Computed values

Q: What does LC-ωPBE-D3(BJ)/SMD//B3LYP-D4 give for H3PO4 attack on a Si(OH)3-OSiH3 cluster representing SiO2 with Si–O bond rupture in aqueous medium (no added explicit waters, c(etchant) = 1 mol dm⁻³, via an associative pathway) (remark: this method missed its lab check; in ωB97M-V/SMD it lies below a neighboring minimum, so is no barrier from that side)?
A: The Gibbs free energy change ΔG on going from the separated reactants to the second TS (Si–O scission) at 25 °C is 58.8 kJ/mol.

Task: estimate the HISS result for an N dangling bond (backed by two Si and one Ga) near the interface of Si3N4 on the polar faces of Al0.25Ga0.75N (1.1 Å into the amorphous Si3N4 from interface 1, the metal face, (0001), of Al0.25Ga0.75N against Si3N4, total charge 0, reaction: N• + H2 → N-H + H) (remark: one path at one site in one model; not checked against measurements).
Answer: energy of the separated products relative to the separated reactants 0.20 eV

Task: estimate the DFT-r2SCAN result for a Ga atom (bonded to 4 O; 3.21 Å from the defect) at interstitial H (charge -1; as H on metal; nearest metals Ga at 1.6 Å, Zn at 1.9 Å, Ga at 3.0 Å, Ga at 3.2 Å and Ga at 3.2 Å) in amorphous oxide of Ga and Zn in the atomic ratio 5:1 (remark: not checked against measurements; a learned potential made the glass; usually not the lowest form at this charge; without the cell's charged background, about 0.2 eV higher per unit of positive charge; with the core hole its sign may differ).
Answer: initial-state Ga 1s core-level shift (CLS) from the mean Ga binding energy in the defect-free film 0.08 eV and initial-state Ga 1s core-level binding energy shift relative to the same atom in the defect-free structure -0.06 eV

Task: estimate the r2SCAN+rVV10 result for the band of the O-H stretch of weakly hydrogen-bonded OH bonded to Si (2 modes per cell) at the reacting site before the step O-MoCl4* + BEt3 → O-MoEtCl3* + BEt2Cl (earlier: MoCl5 binds at O-H and loses Cl as HCl) on alpha-cristobalite SiO2 (101) surface carrying 4.9 × 10¹⁴ single silanols/cm² (computational cell 1.6 nm² in area) (remark: such values missed their lab check in r2SCAN+rVV10; rough for a hydrogen-bonded group).
Answer: anharmonic wavenumber estimated from a Morse potential 3469 cm-1